Simulation summary

When Au1 Ba2 Pt2 (space group Immm, no. 71) is calculated with DFT (r2SCAN), the Vzz at the Pt nucleus is 36.7 ×10²¹ V/m² and the EFG asymmetry (Pt) is 0.58.

When Mg vacancy in MgIn2SnAs4 (space group I-42m) is calculated with hybrid DFT (HSE06) (remark: further charges may be stable), the charge-state transition level (+2/-2) referenced to the VBM is 0.40 eV and the charge-state transition level (+2/-2) under the CBM is 0.52 eV.

When FeRuTe4 (space group P2/m) is calculated with HSE06 + spin-orbit coupling, the 600 K conductivity-to-relaxation-time ratio (undoped) is 0.00077 ×10¹⁸ per Ω m s and the 900 K conductivity-to-relaxation-time ratio (undoped) is 0.033 ×10¹⁸ per Ω m s.

We ran DD-RSH-CAM on C on Sb's site in Ca6Sb2AsP (space group P21/c) and found that its charge-state transition level (+3/+2) referenced to the VBM is 0.31 eV, its charge-state transition level (+3/+2) under the CBM is 1.57 eV, its acceptor ionization energy (0/-1) is 1.15 eV and its charge-state transition level (0/-1) under the CBM is 0.73 eV.

We ran r2SCAN+U on Cu1 F6 K2 Zn1 (space group P4/mbm, no. 127) and found that its Js is 0.088 T.

When Fe1 O12 P3 V2 (space group P-1, no. 2) is calculated with r2SCAN+U shifted to the HSE06 gap, the direct absorption coefficient at 589 nm is 5.5 per μm.

When Cl18 Nb6 Y1 (space group R-3, no. 148) is calculated with r2SCAN+rVV10, the magnetic moment is 0.00 μB/atom.

We ran r2SCAN + spin-orbit coupling on 1T-Li2MnO2 and found that its μ_orb of Mn (spins ∥ [0.50 1 −0.23]) is 0.002 μ_B and its μ_orb of Mn (spins ∥ [0.42 0.84 1]) is 0.002 μ_B.

We ran r2SCAN + spin-orbit coupling on MoCr2Si (space group Ama2) and found that its magnetocrystalline anisotropy constant is 0.029 MJ/m³ and its magnetocrystalline energy is 0.0091 meV per magnetic atom.

When Cl6 Cu2 Fr2 K1 (space group C2/m, no. 12) is calculated with DFT (r2SCAN), the spin stiffness D is 82 meV Å² and the exchange stiffness is 0.10 pJ/m.

We ran r2SCAN0 on B1 niobium carbide and found that its unit-cell parameter a is 4.454 Å. Experiment gives it a = 4.47 Å (face centered cubic).

When pyrochlore dysprosium titanate is calculated with DFT (r2SCAN), the conduction-band polaron mass is 2.2 m_e.

When Nb1 Pt1 Ti2 (space group Ama2, no. 40) is calculated with DFT (r2SCAN), the Vzz at the Pt nucleus is -2.91 ×10²¹ V/m² and the EFG asymmetry (Pt) is 0.23.

We ran r2SCAN+rVV10 with HSE06 band edges on the cubic LaAlO3(110)/cubic Bi4Si3O12(110) heterointerface (remark: this method missed its lab check) and found that its conduction band lineup (LaAlO3 measured from Bi4Si3O12) is 0.42 eV.

When Sn 3d5/2 core electrons in gray tin (tin) is calculated with hybrid DFT (HSE06), the EB referred to the Fermi level is 482.45 eV.

We ran PBEsol on HSE06 bands on valence-band holes in ordered Sc0.5Al0.5N (space group Pmc2_1, no. 26) and found that its 300 K drift mobility is 27 cm²/(V s), its μw (300 K) is 57 cm²/(V s), its D(300 K) is 0.70 cm²/s, its carrier momentum relaxation time τm at room temperature is 21 fs, its acoustic phonon contribution to resistivity (to the nearest 5%) is 35 and its calculated maximum power factor S²σ at room temperature is 8.1 μW/(cm K²).

We ran DFT (r2SCAN) on barium zincate (BaZnO2) (space group P3_121, no. 152) and found that its hole polaron effective mass is 17 m_e.

When Y3IrC4 (space group Immm) is calculated with DFT (r2SCAN), the Vzz at the Ir nucleus is 16.3 ×10²¹ V/m², the EFG asymmetry (Ir) is 0.57, the abs(CQ) for Ir is 321 MHz and the frequency of the uppermost Ir NQR line is 169 MHz.

When Mn2 Te2 Y5 (space group Cmcm, no. 63) is calculated with r2SCAN+rVV10, the average net Bader charge per Y atom is 1.31 e, the average net Bader charge per Mn atom is -1.62 e and the average net Bader charge per Te atom is -1.65 e.

We ran r2SCAN with HSE06 band edges on a chromium-on-tin substitution in LN-type zinc metastannate (in the growth regime where the defect forms most readily) and found that its formation energy at the VBM for charge state +1 is -0.28 eV and its formation energy at the VBM for charge state 0 is 1.20 eV.

When valence-band holes in In4 Ir1 Sr1 (space group Pmma, no. 51) is calculated with r2SCAN + spin-orbit coupling (remark: The undoped crystal's own electrons and holes change the coefficient by 10 μV/K or more up to 10²¹ per cm³ at 300 K, up to 10²¹ at 600 K and up to 10²¹ at 900 K, and the second set's often at heavier doping and lower temperature too. Those values hang on the overlap, and on giving electrons and holes the same relaxation time), the S (900 K, doping 1e+18 cm⁻³) is 7 uV/K, the S (900 K, doping 1e+19 cm⁻³) is 7 uV/K, the S (900 K, doping 1e+20 cm⁻³) is 7 uV/K and the S (900 K, doping 1e+21 cm⁻³) is 6 uV/K.

When the 193Ir Mössbauer parameters of Ir1 La2 (space group P4_2/mnm, no. 136) is calculated with DFT (r2SCAN), the quadrupole splitting ΔEQ of Ir is -2.95 mm/s, the Vzz at the Ir nucleus is -17.6 ×10²¹ V/m² and the EFG asymmetry (Ir) is 0.75.

When the tetragonal CuGaS2(101)/tetragonal ZnGeP2(101) heterointerface, lattice match 2 is calculated with r2SCAN+rVV10 (remark: this method missed its lab check), the valence band lineup (CuGaS2 measured from ZnGeP2) is -0.14 eV and the conduction band lineup (CuGaS2 measured from ZnGeP2) is -0.25 eV.

We ran DFT (r2SCAN) on Au2 Mo1 Pd9 (space group P4/mmm, no. 123) and found that its Vzz at the Au nucleus is 2.86 ×10²¹ V/m² and its EFG asymmetry (Au) is 0.00.